Calculated properties

Q: What does DFT (r2SCAN) give for Ca2RhSbO6 (P2_1/c)?
A: The ΔHf is -2.18 eV/atom.

Q: What does DFT (r2SCAN) give for type-I clathrate Sn (Pm-3n)?
A: The ΔHf is 0.04 eV/atom.
Experiment gives Sn (grey, Fd-3m) a formation enthalpy of -2.09 kJ/mol, or -0.0217 eV/atom (298 K, relative to white Sn).